Computed values

r2SCAN meta-GGA gives an In atom (bonded to 4 O; to 5 O without the defect; 2.65 Å from the defect) at an O vacancy holding one H (charge +1; as H on metal; the missing O was bonded to 2 In, 1 Ga and 1 Zn; nearest metals Zn at 2.1 Å, Ga at 2.2 Å, In at 2.6 Å, In at 2.7 Å and Ga at 3.3 Å) in reduced-density amorphous InGaZnO4 (ρ = 4.75 g cm⁻³) (remark: such values missed their lab check, which had only other elements; a learned potential made the glass) a ¹¹⁵In quadrupole coupling C_Q (eQV_zz/h) of 404 MHz and an asymmetry parameter of the nuclear quadrupole interaction of 0.53.